Computed values

underdense amorphous InGaZnO4 of density 5.24 g/cm³, Ga atom (neighbours O at 1.83, 1.85 and 1.90 Å; H at 1.60 Å; nearest metal Zn at 3.13 Å; 1.6 Å from the defect) at an O vacancy holding one H (charge +1; as H on metal; the missing O was bonded to 2 In, 1 Ga and 1 Zn; nearest metals Ga at 1.8 Å, Zn at 2.0 Å, In at 2.5 Å, In at 3.1 Å and In at 3.7 Å)
functional: LAK on r²SCAN geometries
remark: such values missed their lab check; a learned potential made the glass
C_Q(⁷¹Ga): -19.1 MHz
quadrupole asymmetry parameter η: 0.79